| Formula | Space group | Theory | Remark | Formation energy [eV/atom] |
|---|---|---|---|---|
| GeSc3SbSe7 | P3m1 | r²SCAN | doubtful: it includes the strain energy of another functional's geometry | -1.2 |